DFT results

| compound | symmetry | case | functional | volume [Å³ per atom] |
|---|---|---|---|---|
| CuSiPS | Pmn21 | - | r2SCAN | 18 |
| CdSiN<sub>2</sub> | I-42d, tetragonal | - | r2SCAN | 12 |
| Sr<sub>2</sub>Hg<sub>3</sub>Pb | P3m1, trigonal | - | r2SCAN | 30 |
| TlSbI<sub>4</sub> | P2<sub>1</sub>, monoclinic | - | HSE06+D3 | 40 |
| Ba<sub>3</sub>Ag<sub>2</sub> | I4/mmm, tetragonal | - | r2SCAN | 40 |
| Pt3HgZn2 | P4/mmm | - | r2SCAN | 15 |
| Ca3H(BH4)2As | C2 | no spin | r2SCAN | 13 |
| Mo<sub>2</sub>CuBe<sub>3</sub> | P6<sub>3</sub>/mmc, hexagonal | - | r2SCAN | 11 |
| Hg<sub>2</sub>AlSBr<sub>2</sub> | C2/m, monoclinic | - | r2SCAN+rVV10 | 29 |
| Sn(SO4)Cl2 | P4/n | - | r2SCAN+rVV10 | 21 |
| Li<sub>4</sub>CdP<sub>2</sub> | P3m1, trigonal | - | r2SCAN+rVV10 | 17 |
| Tl<sub>2</sub>WO<sub>3</sub>(TeO<sub>3</sub>) | R3m, rhombohedral | - | r2SCAN | 16 |